Simulation summary

r²SCAN run on Zn2VO3(IO4) (No. 7) finished: formation energy = -1.53 eV per atom
r2SCAN+rVV10 run on Hf5SiBi3 (No. 193) finished: formation energy = -0.36 eV per atom